Sn2Cu5Ag (Pm) (-1% biaxial strain parallel to (010)) was studied in PET-MAD-S 1.6 (machine-learned potential), where its energy relative to the unstrained cell equals 1.347 meV/atom and its mean in-plane stress, positive in tension equals -1.419 GPa.
Within PBE+D3(BJ), WTaSe2Te2 (P3m1) (+0.75% biaxial strain parallel to (0001)) is found to have an energy relative to the unstrained cell of 0.629 meV/atom and a mean in-plane stress, positive in tension of 0.906 GPa.
ZrHf3N4 (R-3m) (+3% biaxial strain parallel to (10-10)) was studied in SevenNet-l3i5 (machine-learned potential), where its energy relative to the unstrained cell equals 26.45 meV/atom and its mean in-plane stress, positive in tension equals 11.70 GPa.
TiO2 (Fd-3m) (uniaxial strain ε = -0.8% along [001]) was studied in Buckingham (force field), where its energy relative to the unstrained cell equals 0.076 meV/atom and its uniaxial stress, positive in tension equals -0.118 GPa.
Within DFT (PBE), LiBr (P6_3/mmc) ((10-10) biaxial strain, ε_∥ = -3%, ε_⊥ = 0) is found to have an energy relative to the unstrained cell of 8.372 meV/atom and a mean in-plane stress, positive in tension of -2.236 GPa.
TiHfO4 (I-4m2) (+2.4% biaxial strain parallel to (001)) was studied in DFT (PBEsol), where its energy relative to the unstrained cell equals 12.81 meV/atom and its mean in-plane stress, positive in tension equals 6.874 GPa.
Within PET-OMat-S (machine-learned potential), CoRhRuTa (Pmmm) (uniaxial strain ε = -3% along [010]) is found to have an energy relative to the unstrained cell of 8.472 meV/atom and a uniaxial stress, positive in tension of -6.347 GPa.
Zn3MgO4 (P3m1) (-0.5% biaxial strain parallel to (0001)) was studied in PBEsol+D3, where its energy relative to the unstrained cell equals 0.473 meV/atom and its mean in-plane stress, positive in tension equals -1.276 GPa.
tetragonal Ruddlesden-Popper Hf2Sr3O7 (uniaxial strain ε = -2.4% along [110]) was studied in CHGNet 0.3.0 (machine-learned potential), where its energy relative to the unstrained cell equals 3.731 meV/atom and its uniaxial stress, positive in tension equals -3.498 GPa.
Within DFT (PBE), zinc-blende GaSb (F-43m) (uniaxial strain ε = +3% along [110]) is found to have an energy relative to the unstrained cell of 5.593 meV/atom and a uniaxial stress, positive in tension of 2.050 GPa.
AlGa5N4P2 (Cm) ((001) biaxial strain, ε_∥ = +2%, ε_⊥ = 0) was studied in DFT (PBE), where its energy relative to the unstrained cell equals 9.656 meV/atom and its mean in-plane stress, positive in tension equals 5.297 GPa.
Within DFT (PBEsol), Hf3SiO8 (Immm) (uniaxial strain ε = +0.8% along [010]) is found to have an energy relative to the unstrained cell of 0.901 meV/atom and a uniaxial stress, positive in tension of 3.456 GPa.
NiTiGe2 (Pmn2_1) ((001) biaxial strain, ε_∥ = -2.25%, ε_⊥ = 0) was studied in SevenNet-l3i5 (machine-learned potential), where its energy relative to the unstrained cell equals 16.06 meV/atom and its mean in-plane stress, positive in tension equals -8.396 GPa.
Within DFT (PBE), InSc4N5 (C2/m) (+0.8% biaxial strain parallel to (001)) is found to have an energy relative to the unstrained cell of 1.697 meV/atom and a mean in-plane stress, positive in tension of 3.024 GPa.
Within PET-MAD-S 1.6+D3(BJ) (machine-learned potential), MoW3S8 (Imm2) (uniaxial strain ε = -3% along [100]) is found to have an energy relative to the unstrained cell of 12.85 meV/atom and a uniaxial stress, positive in tension of -7.666 GPa.
AlGa2As3 (Imm2) (uniaxial strain ε = -1.6% along [010]) was studied in GFN1-xTB (tight binding), where its energy relative to the unstrained cell equals 1.539 meV/atom and its uniaxial stress, positive in tension equals -1.360 GPa.
Within PBE+D3(BJ), SnSiO4 (F222) (-2% biaxial strain parallel to (001)) is found to have an energy relative to the unstrained cell of 2.469 meV/atom and a mean in-plane stress, positive in tension of -1.141 GPa.
Within PET-OMAD-S (machine-learned potential), W5GeSi9 (Imm2) (uniaxial strain ε = -2.4% along [010]) is found to have an energy relative to the unstrained cell of 8.411 meV/atom and a uniaxial stress, positive in tension of -8.360 GPa.
Within DFT (PBE), high quartz (SiO2) (uniaxial strain ε = +1.5% along [1-100]) is found to have an energy relative to the unstrained cell of 1.216 meV/atom and a uniaxial stress, positive in tension of 1.917 GPa.
Within PET-OMat-S (machine-learned potential), NiPdSi2 (Pmm2) (uniaxial strain ε = -1.5% along [001]) (remark: doubtful) is found to have an energy relative to the unstrained cell of 1.886 meV/atom and a uniaxial stress, positive in tension of -3.360 GPa.
Within SevenNet-0 (machine-learned potential), Zr5Hf2N7 (R-3m) ((0001) biaxial strain, ε_∥ = -2.25%, ε_⊥ = 0) is found to have an energy relative to the unstrained cell of 23.67 meV/atom and a mean in-plane stress, positive in tension of -14.67 GPa.
Within PET-OMat-S (machine-learned potential), gamma-Fe2SiO4 (Fd-3m) (+3% biaxial strain in the (001) plane) is found to have an energy relative to the unstrained cell of 8.201 meV/atom and a mean in-plane stress, positive in tension of 4.376 GPa.
MgZn4S5 (R3m) (+1.5% biaxial strain in the (0001) plane) was studied in DFT (PBE), where its energy relative to the unstrained cell equals 3.484 meV/atom and its mean in-plane stress, positive in tension equals 1.915 GPa.
Within Vashishta (force field), wurtzite InP (uniaxial strain ε = +1% along [0001]) is found to have an energy relative to the unstrained cell of 0.859 meV/atom and a uniaxial stress, positive in tension of 1.083 GPa.
PbSi4CGe4 (Imm2) (+1% biaxial strain parallel to (001)) was studied in DFT (r2SCAN), where its energy relative to the unstrained cell equals 1.736 meV/atom and its mean in-plane stress, positive in tension equals 1.377 GPa.
TiWO5 (Amm2) (-2.4% biaxial strain in the (001) plane) was studied in DFT (r2SCAN), where its energy relative to the unstrained cell equals 26.14 meV/atom and its mean in-plane stress, positive in tension equals -12.97 GPa.
Within PET-OMat-S (machine-learned potential), Pb7S4Se3 (R-3m) (uniaxial strain ε = +0.75% along [0001]) is found to have an energy relative to the unstrained cell of 0.196 meV/atom and a uniaxial stress, positive in tension of 0.302 GPa.
Ga5BAs6 (P3m1) (+3% biaxial strain parallel to (10-10)) was studied in GFN1-xTB (tight binding), where its energy relative to the unstrained cell equals 14.22 meV/atom and its mean in-plane stress, positive in tension equals 3.329 GPa.
Within DFT (PBEsol), PdZnPb8 (C222) (+0.8% biaxial strain in the (010) plane) is found to have an energy relative to the unstrained cell of 0.700 meV/atom and a mean in-plane stress, positive in tension of 0.446 GPa.
monoclinic ZrLi2O3 (+0.5% biaxial strain parallel to (001)) was studied in rigid-ion Morse (force field), where its energy relative to the unstrained cell equals 0.319 meV/atom and its mean in-plane stress, positive in tension equals 0.996 GPa.
GeSiO4 (C2) ((001) biaxial strain, ε_∥ = +2.4%, ε_⊥ = 0) was studied in MACE-MPA-0 (machine-learned potential), where its energy relative to the unstrained cell equals 3.911 meV/atom and its mean in-plane stress, positive in tension equals 1.526 GPa.
SiC7 (P-43m) (+1.6% biaxial strain parallel to (001)) was studied in PET-OMat-S (machine-learned potential), where its energy relative to the unstrained cell equals 8.095 meV/atom and its mean in-plane stress, positive in tension equals 11.55 GPa.